Simulation summary

Task: estimate the r2SCAN meta-GGA result for Tl2Te3 (Immm).
Answer: magnetic moment per atom 0.00 μB/atom

Q: What does rev-vdW-DF2 give for Ti3Sn4Ge2F24 (#14)?
A: The magnetic moment per atom is 0.00 μB/atom.

Q: What does r2SCAN meta-GGA give for ScTiBe2Ge2 (P63/mmc)?
A: The magnetic moment per atom is 0.00 μB/atom.

Task: estimate the r2SCAN meta-GGA result for Ti3IrC2 (#194).
Answer: magnetic moment per atom 0.00 μB/atom

Task: estimate the r2SCAN meta-GGA result for BaPd (#194).
Answer: magnetic moment per atom 0.00 μB/atom

Task: estimate the r2SCAN+rVV10 result for Li2ZnGeTe4 (#82).
Answer: magnetic moment per atom 0.00 μB/atom

Task: estimate the r2SCAN meta-GGA result for NaBa2TcH6 (Fm-3m).
Answer: magnetic moment per atom 0.00 μB/atom

Q: What does DFT (PBEsol) give for SrAu (Pnma)?
A: The magnetic moment per atom is 0.00 μB/atom.